First-principles data

monoclinic ordered NbReS3.5Te0.5 in Pm, uniaxial strain ε = +0.5% along [010] by r²SCAN+rVV10 => m_h* (harmonic average over directions) 1.092 m₀
monoclinic C5RuSe5 in C2/c by SCAN+rVV10 => m_h* (harmonic average over directions) 1.053 m₀
rhombohedral HfZr2S3Se3 in R3, uniaxial strain ε = -0.5% along [11-20] by r²SCAN+D3(BJ) => m_h* (harmonic average over directions) 0.339 m₀, strain energy E_s 0.258 meV/atom, σ (uniaxial, tension positive) -0.627 GPa
cubic ordered Ba0.5Ca0.5Y2O4 in F-43m by PBEsol => m_h* (harmonic average over directions) 1.759 m₀, Hill shear modulus 39.26 GPa, VRH-averaged elastic modulus E 105.8 GPa, stiffness matrix element C11 151.7 GPa, stiffness matrix element C12 97.90 GPa
tetragonal La2TiN2S2 in I4/mmm by PBEsol (remark: doubtful: the gap is so narrow that the bands may be inverted) => m_h* (harmonic average over directions) 0.220 m₀
hexagonal SiAs2O7 in P63/m by PBEsol => m_h* (harmonic average over directions) 2.741 m₀
trigonal ordered Mg0.25Zn0.75S0.75Te0.25 in P3m1, shear strain of +4.5% between the [0001] and [1-100] directions by LDA => m_h* (harmonic average over directions) 0.293 m₀
trigonal SnY4S7 in P-3m1 by vdW-DF-cx => m_h* (harmonic average over directions) 1.175 m₀